Simulation summary

Task: estimate the r2SCAN result for hexagonal Be1 Mg2 Pt1 (P6_3/mmc, no. 194).
Answer: density ρ 6.50 g cm⁻³, formation energy with respect to competing phases 94 meV atom⁻¹, cohesive energy 3.75 eV atom⁻¹ and density of states at the Fermi level 0.39 per eV per atom

Q: What does r2SCAN give for trigonal C2 Nb3 S2 (P-3m1, no. 164)?
A: The density ρ is 5.89 g cm⁻³, the formation energy with respect to competing phases is 73 meV atom⁻¹, the cohesive energy is 6.65 eV atom⁻¹ and the density of states at the Fermi level is 0.49 per eV per atom.

Task: estimate the r2SCAN result for tetragonal Al3 Au1 La1 (I4mm, no. 107).
Answer: density ρ 6.63 g cm⁻³ and density of states at the Fermi level 0.24 per eV per atom

Task: estimate the r2SCAN result for cubic As3 Cd4 Cs1 (P-43m, no. 215).
Answer: density ρ 5.05 g cm⁻³, formation energy with respect to competing phases 205 meV atom⁻¹, cohesive energy 1.86 eV atom⁻¹ and density of states at the Fermi level 0.09 per eV per atom

Q: What does r2SCAN give for Lu3(BO3)(CO3)3 (R32)?
A: The density ρ is 5.09 g cm⁻³ and the cohesive energy is 6.62 eV atom⁻¹.

Q: What does r2SCAN give for orthorhombic Al1 C1 Sc1 (Cmcm, no. 63)?
A: The density ρ is 3.27 g cm⁻³, the formation energy with respect to competing phases is -1 meV atom⁻¹, the cohesive energy is 5.68 eV atom⁻¹ and the density of states at the Fermi level is 0.12 per eV per atom.

Task: estimate the r2SCAN result for tetragonal ordered Ga0.3Al0.7 (I-4m2, no. 119).
Answer: density ρ 4.01 g cm⁻³, cohesive energy 3.34 eV atom⁻¹ and density of states at the Fermi level 0.375 per eV per atom

Task: estimate the r2SCAN result for hexagonal Na4 Pd3 (P6/mmm, no. 191).
Answer: density ρ 4.94 g cm⁻³, formation energy with respect to competing phases 19 meV atom⁻¹, cohesive energy 2.47 eV atom⁻¹ and density of states at the Fermi level 0.33 per eV per atom

Q: What does r2SCAN give for trigonal Ge1 La1 O6 Sb1 (P312, no. 149)?
A: The density ρ is 5.97 g cm⁻³, the formation energy with respect to competing phases is -37 meV atom⁻¹ and the cohesive energy is 5.41 eV atom⁻¹.

Task: estimate the optB86b-vdW result for hexagonal H1 Nb1 Se4 W1 (P-6m2, no. 187).
Answer: density ρ 7.51 g cm⁻³ and formation energy with respect to competing phases 14 meV atom⁻¹

Q: What does PBEsol give for cubic Be2 Re1 (Fd-3m, no. 227)?
A: The density ρ is 11.72 g cm⁻³ and the density of states at the Fermi level is 0.34 per eV per atom.
As measured, Be2 Re1 (P63/mmc) has a density of 11.632 g/cm³ (X-ray density).

Task: estimate the r2SCAN result for ZnGa4As4Te (Imm2).
Answer: density ρ 5.38 g cm⁻³, formation energy with respect to competing phases 29 meV atom⁻¹ and cohesive energy 3.11 eV atom⁻¹

Q: What does r2SCAN give for hexagonal Li1 Si1 Y1 (P-6m2, no. 187)?
A: The density ρ is 3.48 g cm⁻³, the formation energy with respect to competing phases is 145 meV atom⁻¹, the cohesive energy is 3.98 eV atom⁻¹ and the density of states at the Fermi level is 0.34 per eV per atom.

Task: estimate the r2SCAN+rVV10 result for monoclinic Ag1 As1 S2 (C2/c, no. 15).
Answer: density ρ 5.11 g cm⁻³, formation energy with respect to competing phases 30 meV atom⁻¹ and cohesive energy 3.24 eV atom⁻¹
When Ag1 As1 S2 (smithite, C2/c) is measured, the density is 4.88 g/cm³ (directly measured on mineral).

Q: What does r2SCAN give for trigonal Ba1 Li4 Sn4 Te7 (P-3m1, no. 164)?
A: The density ρ is 5.22 g cm⁻³, the formation energy with respect to competing phases is 42 meV atom⁻¹ and the cohesive energy is 3.13 eV atom⁻¹.

Q: What does r2SCAN give for monoclinic Na1 O3 V1 (P2_1/m, no. 11)?
A: The density ρ is 2.80 g cm⁻³, the formation energy with respect to competing phases is 18 meV atom⁻¹ and the cohesive energy is 5.34 eV atom⁻¹.
In experiments on Na1 O3 V1 (β, metamunirite, Pnma), the density is 2.92 g/cm³ (calculated from unit cell, X-ray).

Task: estimate the r2SCAN result for monoclinic Ge2 In1 Na1 O6 (C2/c, no. 15).
Answer: density ρ 5.01 g cm⁻³, formation energy with respect to competing phases -18 meV atom⁻¹ and cohesive energy 4.74 eV atom⁻¹

Q: What does r2SCAN give for hexagonal Hf2 N2 S1 (P6_3/mmc, no. 194)?
A: The density ρ is 9.75 g cm⁻³, the formation energy with respect to competing phases is -143 meV atom⁻¹ and the cohesive energy is 7.05 eV atom⁻¹.

Task: estimate the r2SCAN+rVV10 result for tetragonal S2 Sn1 (I4_1/amd, no. 141).
Answer: density ρ 4.11 g cm⁻³, formation energy with respect to competing phases 220 meV atom⁻¹ and cohesive energy 3.51 eV atom⁻¹
Experimentally, S2 Sn1 (P-3m1) has a cohesive energy of 3.49 eV per atom (heats of formation). Experimentally, S2 Sn1 (α) has a density of 4.5 g/cm³.

Q: What does PBEsol give for tetragonal In1 N1 Sr1 (P4/nmm, no. 129)?
A: The density ρ is 5.91 g cm⁻³ and the density of states at the Fermi level is 0.18 per eV per atom.

Task: estimate the r2SCAN result for wurtz-kesterite Ag2ZnSiS4.
Answer: density ρ 4.36 g cm⁻³, formation energy with respect to competing phases -15 meV atom⁻¹ and cohesive energy 3.58 eV atom⁻¹
When Ag2ZnSiS4 (Pc) is measured, the density is 4.366 g/cm³ (monoclinic, calculated from X-ray cell).

Task: estimate the r2SCAN result for ZrNbB2P (P3m1).
Answer: density ρ 6.27 g cm⁻³, cohesive energy 6.61 eV atom⁻¹ and density of states at the Fermi level 0.142 per eV per atom

Q: What does r2SCAN+D4 give for trigonal Hf2 Pt1 S2 Se4 (P3m1, no. 156)?
A: The density ρ is 7.28 g cm⁻³ and the formation energy with respect to competing phases is 4 meV atom⁻¹.

Task: estimate the r2SCAN result for orthorhombic H3 Li2 Pt1 (Immm, no. 71).
Answer: density ρ 6.34 g cm⁻³, cohesive energy 3.12 eV atom⁻¹ and density of states at the Fermi level 0.081 per eV per atom